We ran GGA-PBE on HfZrNi2Sn2 (space group R3m) (+2% uniaxial strain along [0001]) and found that its calculated band gap is 0.39 eV.